Calculated properties

compound  symmetry  functional  volume [A^3/atom]
Sc2TiN3  Immm  PET-OMAD-S (machine-learned potential)  10.4